DFT results

orthorhombic Cd2HgSe3 (#36); DD-r2SCANH; calculated E_g (direct): 1.182 eV
cubic CsVCl6 (#216); HSE06; calculated E_g (direct): 2.184 eV
scheelite strontium tungstate, ε = +1.5% along [110], all other strain components zero; HSE06; calculated E_g (direct): 6.049 eV
rhombohedral Ba4N2HBr (#166), +0.75% (0001) biaxial strain; HSE06; calculated E_g (direct): 2.042 eV